Task: estimate the r²SCAN ΔSCF result for a Ga atom (with a share of the trapped electrons; neighbours O at 1.82, 1.88 and 2.00 Å; H at 1.55 Å; nearest metal Ga at 2.76 Å; 1.55 Å from the defect) at an O vacancy holding one H (charge -1; as H on metal; the missing O was bonded to 1 In and 2 Ga; nearest metals Ga at 1.7 Å, Ga at 1.9 Å, In at 2.0 Å, In at 3.2 Å and Ga at 3.2 Å) in amorphous In-Ga oxide (In:Ga = 3:1) (remark: not checked against measurements; a learned potential made the glass; it may ionize in a larger cell; metals trap two of the electrons, and in HSE06 such forms are almost never as stable as charge +1; without the cell's charged background, about 0.2 eV higher per unit of positive charge).
Answer: Ga 2p binding energy relative to the average for gallium in the defect-free film -0.09 eV

Task: estimate the r²SCAN ΔSCF on HSE06 geometries result for a Ga atom (bonded to 2 N at 1.84 to 1.85 Å and 1 O at 1.92 Å; 1.9 Å from the defect's centre; 1.5 Å into the Al0.25Ga0.75N from the interface at the Ga face (0001) of Al0.25Ga0.75N) at an N vacancy (charge +3; 1.5 Å into the Al0.25Ga0.75N from the interface at the Ga face (0001) of Al0.25Ga0.75N) in a stack of Al₂O₃ on (0001)-oriented Al₀.₂₅Ga₀.₇₅N (remark: atoms' shifts narrowly missed their lab check; one small model of the interface; the glass has partly ordered; includes a wider rearrangement of the stack; atoms move off their sites; not converged with the cell's size).
Answer: ΔBE(Ga 2p) vs. the interior average of defect-free Al₀.₂₅Ga₀.₇₅N 2.28 eV

Task: estimate the r²SCAN ΔSCF result for N on O's site next to Sn on Ga's site in InGaZnO4 (space group P2/m) (Ga and Zn ordered in rows, charge 0, on the O site with 2 Ga at 1.88 to 2.15 Å and 2 Zn at 1.97 Å, atom: Ga with 1 N at 1.88 Å and 3 O at 1.90 to 1.91 Å, 1.9 Å from the defect) (remark: such values missed their lab check, which had only other elements).
Answer: Ga 2p binding energy shift with respect to the pristine bulk -0.29 eV, Ga 2p initial-state CLS vs. defect-free bulk -0.14 eV and final-state relaxation contribution to the Ga 2p BE shift from the perfect-lattice value -0.15 eV

Q: What does HSE06 ΔSCF give for a Ga atom (bonded to 3 N at 1.92 to 1.98 Å; 1.8 Å from the defect's centre; 0.8 Å into the GaN from the interface at the Ga face (0001) of GaN) at an N vacancy (charge 0; spin moment 1 μB; 1.4 Å into the GaN from the interface at the Ga face (0001) of GaN) in a stack of Si3N4 on the polar faces of GaN (remark: atoms' shifts narrowly missed their lab check; one small model of the interface; the mean of any spin-split line; includes a move of the unpaired electrons, which photoemission may not show)?
A: The ΔBE(Ga 2p) vs. the interior average of defect-free GaN is -0.07 eV.